AM05 predicts that RuPtPd4Bi6 (R-3) has a volume of 22.2 Å³/atom.